compound & symmetry & system & functional & remark & result \\
\hline
Ta0.25Au0.75 & Im-3m & random alloy & DFT (r2SCAN) & The cell didn't keep the structure that is given, since its atoms lie 0.41 Å (rms) from their sites and it was strained by 12%, so its values are those of a distorted form & volume per atom 18 A^3/atom \\
antifluorite dimagnesium germanide & Fm3̄m & Li in an interstitial position & hybrid DFT (HSE06) & - & (+/0) CTL above the VBM 0.51 eV; donor ionization energy (+/0) 0.00 eV \\
huntite-type neodymium gallium borate & - & H in an interstitial position, under the most favorable growth conditions for the defect & r2SCAN with HSE06 band edges & - & formation energy for E_F in the middle of the band gap 1.28 eV \\
Cd4BeS5 & I-4 & Be vacancy & hybrid DFT (HSE06) & further charges may be stable & (4+/2+) CTL above the VBM 0.12 eV; (4+/2+) CTL below the CBM 2.48 eV; (2+/0) CTL above the VBM 0.83 eV; (2+/0) CTL below the CBM 1.76 eV; (0/2−) CTL above the VBM 1.21 eV; (0/2−) CTL below the CBM 1.39 eV \\
tetragonal As₄CdIn₂Si (110) & I4̄2m & terminated by CdSiAs₂ over As, from the bulk band edges & r2SCAN+rVV10 & - & electron affinity (EA) 4.7 eV \\
stannite Cu₂SiTe₄Zn & I4̄2m & vacant Te site, under the most favorable growth conditions for the defect & r2SCAN+rVV10 with HSE06 band edges & further charges may be stable & defect formation energy of the 0 charge state for E_F at the valence band edge 2.51 eV; defect formation energy of the -2 charge state for E_F at the valence band edge 4.08 eV; defect formation energy of the -3 charge state for E_F at the valence band edge 5.56 eV; defect formation energy of the -4 charge state for E_F at the valence band edge 6.95 eV \\
tetragonal silver mercuric iodide & P4̄2m & vacant Hg site & hybrid DFT (HSE06) & further charges may be stable & acceptor ionization energy (0/−) 0.79 eV; (0/−) CTL below the CBM 1.24 eV; (−/2−) CTL above the VBM 1.05 eV; (−/2−) CTL below the CBM 0.98 eV \\
chalcopyrite cadmium tin diarsenide & I4̄2d & H in an interstitial position & r2SCAN+rVV10 with HSE06 band edges & - & (+/0) CTL above the VBM 0.27 eV; donor ionization energy (+/0) 0.00 eV \\
orthorhombic Pt₇Zn₁₂ (100) & Pbam & terminated by Zn over 3 Zn & DFT (r2SCAN) & - & electron work function 4.5 eV \\
GdₓY₁₋ₓVO₄ (x = 0.875) & I4₁/amd & substitutionally disordered alloy & DFT (r2SCAN) & - & average Gd–O nearest-neighbor distance 2.40 Å; average Y–O nearest-neighbor distance 2.38 Å \\
monoclinic BaIn₂O₄ & P2₁/m & vacant Ba site & r2SCAN with HSE06 band edges & - & no-phonon line energy for electron trapping by the defect in charge state -1 2.58 eV; relaxation energy E_rel (electron capture, initial charge -1) 0.96 eV; mean phonon energy E_ph for capture of an electron by the -1 charge state 42 meV; lower-bound Huang-Rhys factor for capture of an electron by the defect with charge -1 23.0; classical barrier for nonradiative electron capture in the -1 charge state 0.68 eV; photoluminescence peak energy for radiative recombination of a conduction-band electron with the defect in charge state -1 1.62 eV \\
tetragonal NiO₆ReSr₂ (001) & I4/m & terminated by a half layer of Sr₂O₂ over NiReO₄ & DFT (r2SCAN) & - & shift of the outer O atoms toward the vacuum, relative to the slab midplane -0.10 Å; shift of the outer Sr atoms toward the vacuum, relative to the slab midplane -0.49 Å \\
MgSeO3 & Pnma & Cl on O's site, site 8d at 0.18 0.08 0.36, in the growth that favours it most & r2SCAN with HSE06 band edges & - & formation energy for E_F in the middle of the band gap 3.11 eV \\
tetragonal Al₇CaCuLa (112) & P4mm & terminated by Al over Al and CaLaAl₄ & DFT (r2SCAN) & - & electron work function 4.1 eV \\
TiIrSi & Pnma & (210) surface, ending in Si over Ti & DFT (r2SCAN) & - & mean of the two principal surface stresses (tension positive) 2.4 N/m \\
monoclinic Cr₂GaO₈Rb & C2/m & self-localized hole & DFT (r2SCAN) & - & polaron self-trapping energy 0.38 eV; level energy relative to the VBM (E − E_VBM) 1.05 eV; lattice distortion energy 0.67 eV \\
alpha-quartz silicon(IV) oxide & - & O interstitial & hybrid DFT (HSE06) & - & 0–0 transition energy for hole capture starting from charge state -1 4.11 eV; reorganisation energy λ for hole capture by a centre of charge -1 3.48 eV \\
HfZrO4 & Pc & Ga on Hf's site next to Ti on Hf's site, an ordered alloy & hybrid DFT (HSE06) & - & pairing energy for Ga(Hf)⁰ + Ti(Hf)⁰ -> (Ga(Hf)-Ti(Hf))⁰ (positive = bound) 0.29 eV; pairing energy for Ga(Hf)⁻ + Ti(Hf)⁰ -> (Ga(Hf)-Ti(Hf))⁻ (positive = bound) 0.19 eV; pairing energy for Ga(Hf)⁻ + Ti(Hf)⁻ -> (Ga(Hf)-Ti(Hf))²⁻ (positive = bound) -0.06 eV; pairing energy for Ga(Hf)⁻ + Ti(Hf)²⁻ -> (Ga(Hf)-Ti(Hf))³⁻ (positive = bound) -0.16 eV \\
chalcopyrite CuGaS2 & I-42d & S vacancy & hybrid DFT (HSE06) & - & acceptor ionization energy (0/−) 1.78 eV; (0/−) CTL below the CBM 0.37 eV; (−/2−) CTL above the VBM 1.91 eV; (−/2−) CTL below the CBM 0.24 eV \\
titanite-type AlCaO₅Ta & - & La replacing Ca, under the most favorable growth conditions for the defect & r2SCAN with HSE06 band edges & further charges may be stable & formation energy for E_F in the middle of the band gap -1.41 eV \\
orthorhombic Fe₂Se₂Tl (110) & Cmcm & terminated by Se over Tl & DFT (r2SCAN) & - & shift of the outer Se atoms toward the vacuum, relative to the slab midplane 0.14 Å \\
O1-nickel(IV) oxide & - & F replacing O, Δμ from equilibrium with the host's decomposition products & r2SCAN+rVV10 with HSE06 band edges & further charges may be stable & formation energy for E_F in the middle of the band gap 0.90 eV \\
tetragonal yttrium thiophosphate & I4₁/acd & F replacing S, on the 32g position, fractional coordinates 0.09, 0.11, 0.0 & DD-RSH-CAM & - & (+/−) CTL above the VBM 2.22 eV; (+/−) CTL below the CBM 1.53 eV \\
monoclinic indium gallium zinc oxide & P2/m & complex of Al replacing Zn and antisite Ga on the Zn sublattice, modeled as an ordered alloy & PBE0 & - & pairing energy for Al(Zn)⁺ + Ga(Zn)⁺ -> (Al(Zn)-Ga(Zn))²⁺ (positive = bound) -0.43 eV \\